{"formula": "C18H19Br2FeN6O3S2", "sg": "Cc", "xc": "optPBE-vdW", "remark": "doubtful", "formation enthalpy [eV atom⁻¹]": -0.2}